DFT results

When bulk ZnO (P63mc) in which rhenium occupies 2.78% of the zinc positions (impurity density 1.2×10²¹ cm⁻³) (dopants neutral and periodically arranged, cell fixed at undoped r2SCAN, Wyckoff site symmetry 1, no SOC) is calculated with LAK on r²SCAN geometries (remark: not checked against measurements; another form is close in energy, and other methods may prefer it), the conduction-band velocity normalised to the undoped value, after correction for supercell folding, at the energy to which one electron per dopant would fill the band is 0.86, the retained spectral weight (unfolded conduction band, at the level for 1 electron/dopant) is 80 %, the Re character of the CB (at E_F for 1 e⁻ per dopant) is 9.6 % and the percentage contribution of the replaced atom to the undoped conduction band, at the level it would fill to if each dopant gave one electron is 1.2 %. We ran HSE06 on r²SCAN geometries on In2O3 in the Ia-3 structure with 3.12% substitution of In by As (9.5×10²⁰ cm⁻³) (periodic neutral impurity centers of point group 1, first coordination shell of 6 O, pristine r2SCAN lattice vectors, non-SOC calculation) (remark: not checked against measurements; another form is close in energy, and other methods may prefer it) and found that its conduction-band velocity normalised to the undoped value, after correction for supercell folding, at the energy to which one electron per dopant would fill the band is 0.94, its retained spectral weight (unfolded conduction band, at the level for 1 electron/dopant) is 88 %, its As character of the CB (at E_F for 1 e⁻ per dopant) is 1.6 % and its percentage contribution of the replaced atom to the undoped conduction band, at the level it would fill to if each dopant gave one electron is 1.6 %. We ran DFT-r2SCAN on bulk GaN (P63mc) in which phosphorus occupies 2.78% of the nitrogen positions (impurity density 1.2×10²¹ cm⁻³) (periodic charge-neutral doping, pristine r2SCAN lattice constants, SOC not included) (remark: not checked against measurements) and found that its conduction-band velocity normalised to the undoped value, after correction for supercell folding, at the energy to which one electron per dopant would fill the band is 0.99, its retained spectral weight (unfolded conduction band, at the level for 1 electron/dopant) is 95 %, its P character of the CB (at E_F for 1 e⁻ per dopant) is 0.8 % and its percentage contribution of the replaced atom to the undoped conduction band, at the level it would fill to if each dopant gave one electron is 1.8 %. We ran TASK on r²SCAN geometries on GaN:Zr (P6₃mc) with [Zr] = 6.1×10²⁰ cm⁻³ (1.39% of Ga sites) (periodic charge-neutral doping, pristine r2SCAN lattice constants, SOC not included) (remark: not checked against measurements) and found that its doped-to-undoped band velocity ratio at the Fermi surface, corrected for supercell band folding is 0.98, its Bloch spectral weight of the unfolded band at the Fermi level E_F is 97 %, its Zr character of the band at the Fermi surface is 1.1 % and its band weight on replaced host atom (undoped, at FS) is 0.5 %. When SiGe (space group F-43m) doped with 7.3×10²⁰ cm⁻³ O occupying 3.12% of the Ge sublattice (ordered alloy, periodic array of neutral dopants, at the undoped r2SCAN lattice, site symmetry mm2, no spin-orbit coupling) is calculated with DFT-r2SCAN (remark: not checked against measurements), the conduction-band velocity normalised to the undoped value, after correction for supercell folding, at the energy to which one electron per dopant would fill the band is 0.93, the retained spectral weight (unfolded conduction band, at the level for 1 electron/dopant) is 69 %, the O character of the CB (at E_F for 1 e⁻ per dopant) is 1.9 % and the percentage contribution of the replaced atom to the undoped conduction band, at the level it would fill to if each dopant gave one electron is 1.6 %. When F-43m 3C-SiC with Se impurities filling 3.12% of the C sites (N_Se = 1.5×10²¹ cm⁻³) (periodic charge-neutral doping, pristine r2SCAN lattice constants, SOC not included) is calculated with HSE06 on r²SCAN geometries (remark: not checked against measurements; the mass is rough, as the band is strongly mixed), the doped-to-undoped band velocity ratio at the Fermi surface, corrected for supercell band folding is 1.05. When Hf_Ge-doped rutile-type GeO2 (P42/mnm) at 6.25% Ge-site occupancy (2.2×10^21 cm^-3) (periodic charge-neutral doping, pristine r2SCAN lattice constants, SOC not included) is calculated with HSE06 on r²SCAN geometries (remark: not checked against measurements), the conduction-band velocity normalised to the undoped value, after correction for supercell folding, at the energy to which one electron per dopant would fill the band is 0.97, the retained spectral weight (unfolded conduction band, at the level for 1 electron/dopant) is 90 %, the Hf character of the CB (at E_F for 1 e⁻ per dopant) is 1.4 % and the percentage contribution of the replaced atom to the undoped conduction band, at the level it would fill to if each dopant gave one electron is 3.4 %. When R3m-phase InGaZnO4 doped on the Zn site at Sb/(Sb + Zn) = 25 at.% (3.1×10²¹ Sb atoms/cm³) (crystal with separate Ga and Zn layers, periodic neutral impurities, cell held at the host r2SCAN lattice, point group 1 at the dopant, SOC neglected) is calculated with LAK on r²SCAN geometries (remark: not checked against measurements; the host is distorted throughout the cell; another form is close in energy, and other methods may prefer it), the doped-to-undoped band velocity ratio at the Fermi surface, corrected for supercell band folding is 0.83, the Bloch spectral weight of the unfolded band at the Fermi level E_F is 75 %, the Sb character of the band at the Fermi surface is 8.1 % and the band weight on replaced host atom (undoped, at FS) is 2.0 %.